DFT results

PBEsol on r²SCAN+rVV10 geometries gives a free film of body-centred tetragonal (P42/mnm) AlN (bare, from bulk and surface energies alone) (remark: the same calculation in r2SCAN+rVV10 missed its lab check) a thickness below which it is more stable than the wurtzite (P63mc) phase (at that phase's density) of 2.2 nm.